## tetragonal Cu2TiY (space group P4/mmm)
HSE results
remark: doubtful; without LO-TO splitting
maximum zone-center phonon frequency (no LO-TO splitting): 207 cm⁻¹

## hexagonal V2CPb (space group P6_3/mmc), on the lattice of V2CSn
r²SCAN results
remark: without LO-TO splitting
maximum zone-center phonon frequency (no LO-TO splitting): 712 cm⁻¹